Ta2Mn in I4/mmm; DFT-r2SCAN; volume 15 Å^3/atom
PtSeO4 in Cmcm, at 5 GPa; DFT-r2SCAN; m_h* (harmonic average over directions) 2.129 m_0
cobalt trichloride (CoCl3) in C2/m; DFT (LDA); volume 19 Å^3/atom
Ag3BiSe4 in Fmm2; DFT-r2SCAN; volume 28 Å^3/atom
Sr8RuIrO12 in R-3; DFT-r2SCAN; ΔH_f -2.6 eV per atom
cadmium(II) bromide (CdBr2), free-standing 2D crystal, uniaxial strain of +1% in the sheet plane, transverse to the shortest primitive vector; DFT-PBEsol; frequency of the lowest Γ-point optical mode (negative values denote imaginary frequencies) 74.85 cm^-1
C13H10N4O5 in C2, +3% biaxial strain parallel to (010), zero out-of-plane strain; HSE06+D3; calculated min. direct gap 3.149 eV; energy relative to the unstrained structure 0.910 meV per atom; half-trace of the in-plane stress tensor (compression negative) 0.880 GPa
Mn5Ir4 in I4/mmm, at 6 GPa; DFT-PBEsol (remark: not the ground state; doubtful: the run may have ended in a false, metastable or unconverged electronic or spin state); volume change -6.162 %
Y2Co5Sb2 in P4/mmm; DFT (LDA); calculated electronic band gap 0.0 eV
TaMnIr6 in P4/mmm, collinear up-up-down state; WC (remark: doubtful); energy relative to the solution from a ferromagnetic initial guess 56.28 meV per Mn atom
TiRuSi in Pnma; DFT-r2SCAN; a-axis lattice constant 6.126 Å; lattice constant b 3.977 Å; c-axis lattice parameter 7.120 Å; density 6.779 g/cm³; average nearest-neighbor distance 2.486 Å
vanadium oxyphosphate (VPO5) in P4/nmm, P4/n starting geometry; PET-OMAD-S (machine-learned potential); Hill shear modulus 31.58 GPa; Young's modulus (Voigt–Reuss–Hill average) 78.43 GPa; elastic stiffness constant C11 241.0 GPa; elastic stiffness constant C12 89.96 GPa; elastic stiffness constant C13 15.48 GPa; elastic stiffness constant C33 18.79 GPa